Computed values

Q: What does r2SCAN give for the calcium zinc fluoride CaZnF$_{4}$ in P2/c?
A: The net magnetic moment is 0.00 μB per atom.

Q: What does HSE06 give for the copper scandium sulfide CuScS$_{2}$ in P3m1?
A: The net magnetic moment is 0.00 μB per atom.

Q: What does r²SCAN+rVV10 give for elpasolite cesium silver antimony chloride?
A: The net magnetic moment is 0.00 μB per atom.

Q: What does r²SCAN+U give for Na2CoTcO4 in P2/m?
A: The net magnetic moment is 0.00 μB per atom.

Task: estimate the r2SCAN result for the scandium gallium aluminum oxide ScGaAl$_{2}$O$_{6}$ in R3.
Answer: net magnetic moment 0.00 μB per atom

Q: What does r2SCAN give for the manganese boride MnB$_{3}$ in P$\bar{6}$m2?
A: The net magnetic moment is 0.00 μB per atom.

Q: What does r2SCAN give for AgReO4 in Cmcm?
A: The net magnetic moment is 0.00 μB per atom.

Q: What does r²SCAN+rVV10 give for NH$_{4}$Br$_{3}$ in Cm?
A: The net magnetic moment is 0.00 μB per atom.

Q: What does PBE give for hafnium oxide (HfO$_{2}$) in P$\bar{3}$m1?
A: The net magnetic moment is 0.00 μB per atom.

Task: estimate the r2SCAN result for the Ni-Rh-Pt compound Ni$_{4}$Rh$_{3}$Pt in C222.
Answer: net magnetic moment 0.83 μB per atom

Q: What does r2SCAN give for BaBe(PO$_{4}$)F in Cc?
A: The net magnetic moment is 0.00 μB per atom.

Task: estimate the r2SCAN result for Ba$_{2}$PN$_{3}$ in Cmcm.
Answer: net magnetic moment 0.00 μB per atom

Q: What does HSE06 give for Ba$_{2}$TiTeO$_{6}$ in P4mm?
A: The net magnetic moment is 0.00 μB per atom.

Q: What does r²SCAN+rVV10 give for Nd4C6H3 in I-43d (remark: 4f moments left out)?
A: The net magnetic moment is 0.00 μB per atom.

Q: What does PBEsol give for CoB in Pnma?
A: The net magnetic moment is 0.00 μB per atom.

Q: What does PBE give for KBa2SnS4Cl in I4/mcm?
A: The net magnetic moment is 0.00 μB per atom.

Q: What does r²SCAN+rVV10 give for PdTeS in P2$_{1}$?
A: The net magnetic moment is 0.00 μB per atom.

Q: What does r2SCAN give for the Fe-Ru-Pt compound FeRuPt$_{6}$ in Pm$\bar{3}$m (remark: the magnetic order is undecided)?
A: The net magnetic moment is 0.46 μB per atom.

Task: estimate the PBE result for Tl2SrO2F4 in Ccce.
Answer: net magnetic moment 0.00 μB per atom

Q: What does HSEsol give for the lithium strontium arsenide Li$_{2}$SrAs$_{2}$ in C2/m?
A: The net magnetic moment is 0.00 μB per atom.

Task: estimate the r²SCAN+rVV10 result for the strontium lead telluride SrPb$_{4}$Te$_{5}$ in I4/mmm.
Answer: net magnetic moment 0.00 μB per atom

Q: What does r2SCAN give for the barium gold arsenide BaAu$_{2}$As$_{4}$ in Fddd?
A: The net magnetic moment is 0.00 μB per atom.

Q: What does r2SCAN give for technetium tetrafluoride (TcF$_{4}$) in I$\bar{4}$2m?
A: The net magnetic moment is 0.00 μB per atom.

Task: estimate the r2SCAN result for the sodium barium scandium oxide NaBa$_{2}$ScO$_{4}$ in P4/mmm.
Answer: net magnetic moment 0.00 μB per atom

Task: estimate the r2SCAN result for the Ca-Mn-In compound Ca$_{2}$Mn$_{5}$In$_{3}$ in I4/mmm (remark: the magnetic order is undecided).
Answer: net magnetic moment 1.19 μB per atom

Task: estimate the PBE result for MgBe2N2 in P-3m1.
Answer: net magnetic moment 0.00 μB per atom

Q: What does r2SCAN give for the Zr-Os-Cu compound Zr$_{2}$OsCu in Fm$\bar{3}$m?
A: The net magnetic moment is 0.00 μB per atom.

Q: What does r2SCAN give for the yttrium niobium beryllium sulfide Y$_{2}$NbBe$_{4}$S in P3m1?
A: The net magnetic moment is 0.10 μB per atom.

Q: What does PBE give for sodium tetraiodoindate (NaInI$_{4}$) in I$\bar{4}$?
A: The net magnetic moment is 0.00 μB per atom.

Q: What does r2SCAN give for CaCd(SeO3)2 in R-3?
A: The net magnetic moment is 0.00 μB per atom.

Task: estimate the r²SCAN+U result for dipotassium sodium hexafluoroaluminate (K$_{2}$NaAlF$_{6}$) in Fm$\bar{3}$m.
Answer: net magnetic moment 0.00 μB per atom

Task: estimate the r²SCAN+rVV10 result for the rhodium tin sulfide RhSnS in P2$_{1}$/c.
Answer: net magnetic moment 0.00 μB per atom